Computed values

Compound, Space group, System, Method, Remark, Result, lab value
FeIr6Pt, P4/mmm, "point defect V_Pt^{0}, 32-atom cell", vdW-DF-cx, doubtful, net spin magnetisation per cell 7.752 μ_B, -
CsRbH2Br3Cl, C2, -, PET-OMat-S (machine-learned potential), -, polycrystalline transverse sound velocity 1.211 km/s; Debye temperature from elastic constants 124.4 K, -
alpha′-Ag3In, Pm-3m, "(111) surface, 7.2 Å film", BEEF-vdW, -, γ_surf 0.62 J/m2, -
InSnSb, P3m1, "Ga substituting for Sn, 25% Ga", r2SCAN-L, -, DOS within ~0.4 eV of EF 0.377 states/eV per atom, -
Ba2AlTe4, P2_1/m, "point defect As_Te (site 1 of 3), 1 in 16", HSE06, doubtful, DOS within ~0.4 eV of EF 0.110 states/eV per atom, -
Nb2MoS6, -, sheet, PET-MAD-S 1.6 (machine-learned potential), -, ΔHf -1.14 eV per atom, -
Li3ZnSc8Ni4, I4/mmm, -, PET-OMat-S (machine-learned potential), -, polycrystalline transverse sound velocity 2.831 km/s; Debye temperature from elastic constants 356.6 K, -
damiaoite (PtIn2), -, "(311) surface plane, 3.8 Å film", r2SCAN, -, γ_surf 1.08 J/m2, -
Au2Ag7 (10-10) surface, P-62m, 20.6 Å film, r2SCAN, -, mean distance to the closest neighbouring atom 2.802 Å; z_max − z_min of the slab's atomic positions 18.61 Å; min. internuclear distance 2.759 Å, -
Ag2Cu3Al2, R3m, "point defect V_Cu^{0} (next to 3 Al and 9 Cu), 28-atom cell, from the pure elements", MACE-MPA-0 (machine-learned potential), -, formation enthalpy 1.02 eV, -
Y8InSe4 (101) surface, I4/m, 11.3 Å film, HSE06, -, workfunction 3.00 eV, -
Ru2Ir3Co2 (001) surface, C2/m, 15.6 Å film, r2SCAN, -, net magnetization 0.70 Bohr magnetons per atom, -
Zr3AuN, Pm-3m, -, r2SCAN, -, average volume per atom 17.6 Å³/atom, -
Sc2SbS (10-10) surface, R-3m, 9.9 Å film, PBEsol, -, DOS within ~0.2 eV of EF 0.569 states/eV per atom, -
scheelite-type KTcO4, I41/a, "(001) surface, 12.6 Å film", PBEsol, -, electron affinity 4.27 eV, -
La3ZnN, R-3c, -, r2SCAN, -, ΔHf -0.80 eV per atom, -
ZrSn2Se6, -, "P substituting for Se in a sheet, 1 in 24", r2SCAN, -, workfunction 5.98 eV, -
TaNb3As2P2, C2, "point defect Se_P, 12.5% Se", r2SCAN, -, cell parameter a 4.812 Å; lattice parameter b 11.61 Å; c-axis length 4.811 Å; average distance from the dopant site to its 6 nearest neighbors 2.612 Å; lattice volume change on a per-atom basis 0.633 %, -
Ca2BiF (100) surface, P4/nmm, 11.6 Å film, HSE06, -, calculated lowest direct band-gap energy E_dir 1.168 eV, -
Pd2B, Pnnm, "Li substituting for Pd, 1 in 16", OFR2, doubtful: it includes the strain energy of another functional's geometry, substitution energy 0.41 eV, -
LaAlPbGe, P3m1, -, PBEsol, -, ρ_calc 7.120 g cm⁻³; mean distance to the closest neighbouring atom 2.789 Å; cell parameter a 4.586 Å; c-axis length 11.41 Å; average bond length from Ge to its 3 closest atoms 2.707 Å; average bond length from Pb to its 3 closest atoms 2.775 Å, -
CrRh3, Pm-3m, -, OFR2, -, net magnetization 0.34 Bohr magnetons per atom, -
MnBi2S4, C2/m, "point defect V_Bi^{0} (6-fold site), 28-atom cell, from the pure elements", PBEsol, not the ground state, formation enthalpy 1.19 eV, -
Ni3Cu (11-20) surface, R-3m, 4.9 Å film, r2SCAN, -, DOS within ~0.2 eV of EF 0.859 states/eV per atom; spin polarization near the Fermi level -57.27 %; largest atomic spin magnetic moment 0.903 μ_B, -
Pd, Fm-3m, -, r2SCAN, -, cell parameter a 3.908 Å, "a = 3.89 Å (fcc, 298 K)"
SnPb5SeTe3S2, Pm, -, r2SCAN, -, calculated band-gap energy 0.32 eV, -
Fe7Co, I4/mmm, -, PBEsol, -, cell parameter a 3.951 Å; c-axis length 11.21 Å, -
FeNiB, Pnma, "point defect C_B, 1 in 8", LDA, -, DOS within ~0.4 eV of EF 0.672 states/eV per atom; spin polarization near the Fermi level -43.91 %; net spin magnetisation per cell 18.7 μ_B; largest atomic spin magnetic moment 2.240 μ_B, -
Sc10In3Te3, P-62m, "point defect V_Sc^{0} (next to 3 In, 10 Sc and 2 Te), 32-atom cell", r2SCAN, -, maximum displacement of a host atom from its unrelaxed position 0.218 Å, -
SrYIr4, F-43m, "point defect Sc_Y, 1 in 4", r2SCAN, -, DOS within ~0.4 eV of EF 0.706 states/eV per atom, -
LiRhSe2, P-3m1, -, HSE06, -, calculated band-gap energy 1.33 eV, -
V3N5, Cmcm, -, r2SCAN, -, ρ_calc 4.411 g cm⁻³; mean distance to the closest neighbouring atom 1.841 Å; cell parameter a 3.685 Å; lattice parameter b 9.516 Å; c-axis length 9.572 Å; average bond length from V to its 6 closest atoms 1.964 Å, -